At the r2SCAN level, monoclinic ordered PdGe$_{0.5}$Si$_{0.5}$ (space group P2$_{1}$/m) shows a mean atomic volume of 15.5 A^3/atom.

At the r2SCAN level, tetragonal Ru$_{2}$RaAs$_{2}$ (space group I4/mmm) shows a mean atomic volume of 22.3 A^3/atom.

According to r2SCAN, hexagonal Zn$_{4}$CsSbO$_{7}$ (space group P6$_{3}$mc) has a mean atomic volume of 12.8 A^3/atom.

According to r2SCAN, hexagonal Ga$_{6}$LaCa$_{2}$ (space group P6/mmm) has a mean atomic volume of 23.3 A^3/atom.

At the r2SCAN+U level, orthorhombic PuKRb$_{2}$O$_{5}$ (space group Immm) shows a mean atomic volume of 19.2 A^3/atom.

According to r2SCAN+rVV10, rhombohedral Pb$_{2}$AgNaI$_{6}$ (space group R3) has a mean atomic volume of 38.6 A^3/atom.

At the r2SCAN level, orthorhombic Ti$_{4}$Mg (space group Immm) shows a mean atomic volume of 18.4 A^3/atom.

According to r2SCAN, tetragonal In$_{2}$Pd$_{9}$Mg (space group P4/mmm) has a mean atomic volume of 15.7 A^3/atom.